Calculated properties

compound & space group & system & theory & migration energy for vacancy-mediated Al diffusion along the most favorable pathway [eV] \\
\hline
Zr$_5$Al$_6$ & No. 65 & ion: Al, by: vacancy, directions: 1 & r2SCAN (on a learned potential's structures, which DFT didn't relax again where its forces were small, with any size correction from that potential's own relaxations) & 0.83 \\